First-principles data

| crystal | symmetry | functional | remark | K_0 [GPa] | measured |
|---|---|---|---|---|---|
| intermetallic Pt3NiAl4 | P4/mmm | MACE-MPA-0 (machine-learned potential) | doubtful: it relaxed to a cell whose proportions differ from the given one's by over 8% | 202 | - |
| Ag6 Cs1 Rb1 S1 Te3 | Cm | MACE-MPA-0 (machine-learned potential) | - | 11 | - |
| intermetallic TiVFeCo | F-43m | SevenNet-0 (machine-learned potential) | - | 172 | - |
| YAlN2 | Pna21 | DFT (PBEsol) | - | 152 | - |
| Cd4HgS5 (cadmium mercury sulfide) | Imm2 | WC | - | 62 | - |
| Fe4Co5 | I4/mmm | EAM (force field) | - | 190 | - |
| Al1 As5 Ga3 In3 P2 | Cm | HSE06 hybrid DFT | - | 69 | - |
| intermetallic VCrRu10 | P1 | MACE-MPA-0 (machine-learned potential) | - | 310 | - |
| Co4 Ge3 Si1 W2 | Amm2 | r2SCAN meta-GGA | - | 207 | - |
| intermetallic Y3RhGa3Sn2 | P-62m | DFT (PBEsol) | - | 81 | - |
| N1 O2 Sr1 Ta1 | I4cm | r2SCAN meta-GGA | - | 144 | - |
| Nb2 Pt1 S4 Se2 | C2/m | rVV10 | - | 44 | - |
| BiBr3 (bismuth bromide) | R-3 | HSE06+D3(BJ) | - | 14 | - |
| Zr5Se4 (zirconium selenide) | I4/m | PET-MAD-S 1.6 (machine-learned potential) | - | 75 | - |
| Na2LaYTe4 (sodium lanthanum yttrium telluride) | P2/m | DFT (PBEsol) | - | 30 | - |
| intermetallic TiNbMn4 | P-3m1 | MACE-MPA-0 (machine-learned potential) | - | 181 | - |
| intermetallic HfZr2Zn3 | P4/mmm | PET-OMat-S (machine-learned potential) | - | 108 | - |
| Nb2Ir2GaSb (niobium iridium gallium antimonide) | I-42d | DFT (PBEsol) | - | 193 | - |
| MgScPtAu | F-43m | DFT (PBEsol) | - | 124 | - |
| Cu2InSb (copper indium antimonide) | Pmc21 | r2SCAN meta-GGA | doubtful: it relaxed to a cell whose proportions differ from the given one's by over 8% | 62 | - |
| Ba2PdTe (barium palladium telluride) | Imma | PET-OMAD-S+D3(BJ) (machine-learned potential) | - | 37 | - |
| CrZrTaC3 | Imm2 | DFT (PBEsol) | - | 262 | - |
| intermetallic Co2Al3 | R-3m | MACE-MPA-0 (machine-learned potential) | - | 129 | - |
| B3 AlP | - | DFT (PBEsol) | - | 87 | bulk modulus = 95 GPa |